Calculated properties

Q: What does RPA@PBEsol//r2SCAN+rVV10 give for ZrCl$_4$ on Si(100)-(2×1) bearing an OH–H pair on every dimer in the same-side (non-alternating) arrangement along the row (undissociated, 0.85 molecules/nm²) (remark: not checked against measurements)?
A: The adsorption energy (negative if bound) is -1.14 eV.

Q: What does PBEsol ΔSCF on r2SCAN+rVV10 geometries give for an N atom (in C2H6N; bonded to 2 C, and to In of the surface) of the adsorbed product of the step SiMe3(NMe2) → SiMe3* + NMe2* on clean (110) surface of InP (adsorbed at a surface density of 0.68 × 10¹⁴ per cm²) (remark: not checked against measurements; the product may have lower forms)?
A: The core-level N 1s binding-energy shift (relative to N bonded to 2 C and Si in gaseous SiMe3(NMe2)) is -1.98 eV.

Task: estimate the r2SCAN+rVV10 on rescaled r2SCAN geometries result for O interstitial migration in IrSi (iridium monosilicide) [Pnma] (remark: not checked against measurements; one hop wasn't confirmed by a DFT saddle, so a barrier may be higher).
Answer: migration barrier for diffusion in three dimensions (without zero-point energy) 1.13 eV and migration barrier for diffusion in three dimensions (with zero-point energy from r2SCAN) 1.10 eV

Task: estimate the DD-r2SCAN result for the complex formed by Si-site Ga and H at an interstitial site in α-quartz silicon(IV) oxide (spin-polarized, total moment 1 μB at charge state -1 and 0 μB at charge state -2, not the lowest-energy structure but a metastable one at charge state -2) (remark: it has rearranged away from the named sites; one charge is never the lowest (negative U); the pair isn't bound at some charges).
Answer: transition level above valence band (-1/-2) 8.66 eV and transition level below conduction band (-1/-2) 1.92 eV